At the r2SCAN+rVV10 on r2SCAN geometries level, one impact of a neutral 14.3 eV Xe atom on pristine Pt(111) (θi = 45° from the normal, impact parameters b1 = 0.70 Å and b2 = 1.57 Å (both top-layer Pt), Ts = 0 K, at F_max on the projectile) (remark: not checked against measurements; one trajectory, not a mean) shows a P.E. w.r.t. the resting slab and a non-interacting projectile of 7.07 eV.
According to PBEsol on r2SCAN geometries, one impact of a neutral 48 eV Ar atom on graphite(0001) slab (incident along the normal, on a line that passes 0.08 Å from C at the top and 1.36 Å from C at the top, slab at 0 K, at the moment of the greatest force on the projectile) (remark: not checked against measurements; one trajectory, not a mean) has a P.E. w.r.t. the resting slab and a non-interacting projectile of 20.75 eV.
At the RPBE on r2SCAN geometries level, one impact of a neutral 8 eV He atom on bare W(100) (incident along the normal, on a line that passes 1.41 Å from W at the top and 1.74 Å from W at the top, slab at 0 K, at the moment of the greatest force on the projectile) (remark: not checked against measurements; one trajectory, not a mean) shows a P.E. w.r.t. the resting slab and a non-interacting projectile of 7.24 eV.
At the r2SCAN+rVV10 on r2SCAN geometries level, one impact of a neutral 25 eV Ar atom on Si(100)-(2×1) surface with all dimers doubly occupied by F (one per dimer atom) (incident along the normal, on a line that passes 1.31 Å from Si 2.5 Å below the top and 0.63 Å from Si 3.9 Å below the top, slab at 0 K, at the moment of the greatest force on the projectile) (remark: not checked against measurements; one trajectory, not a mean) shows a P.E. w.r.t. the resting slab and a non-interacting projectile of 9.93 eV.
At the PBEsol on r2SCAN geometries level, one impact of a neutral 25 eV H atom on bare monoclinic HfO2(-111) slab (incident along the normal, aimed at a point 0.1 Å from the highest Hf atom, on a line that passes 1.69 Å from O at the top and 0.10 Å from Hf 0.9 Å below the top, slab at 0 K, at the moment of the greatest force on the projectile) (remark: not checked against measurements; one trajectory, not a mean) shows a P.E. w.r.t. the resting slab and a non-interacting projectile of 24.17 eV.
At the r2SCAN+rVV10 on r2SCAN geometries level, one impact of a neutral 35 eV Ar atom on amorphous SiO2 with 1.4 free OH groups per nm² (incident along the normal, aimed at a point 0.1 Å from the highest Si atom, on a line that passes 1.28 Å from O at the top and 1.96 Å from H 0.1 Å above the top, slab at 0 K, at the moment of the greatest force on the projectile) (remark: not checked against measurements; one trajectory, not a mean; a learned potential made the glass) shows a P.E. w.r.t. the resting slab and a non-interacting projectile of 16.29 eV.
According to r²SCAN, one impact of a neutral 25 eV H atom on pristine Cu(111) (incident along the normal, on a line that passes 0.71 Å from Cu at the top and 1.90 Å from Cu at the top, slab at 0 K, at the moment of the greatest force on the projectile) (remark: not checked against measurements; one trajectory, not a mean; leaves out the loss to the electrons, which may be larger) has a P.E. w.r.t. the resting slab and a non-interacting projectile of 10.06 eV.